Calculated properties

formula & case & functional & remark & segregation energy at the most favorable segregation site, referenced to the lowest-energy bulk Rh site (negative means segregation is favorable) [eV] \\
\hline
Mg at the Σ5 (210)[001] symmetric tilt grain boundary of Rh (fcc) & 1.24 solutes per nm² of boundary & r2SCAN & this method missed its lab check & -0.43 \\